Calculated properties

AlIr2Y2Ge3 (Immm) / r²SCAN, from the Fermi surface / mean plasma frequency 3.28 eV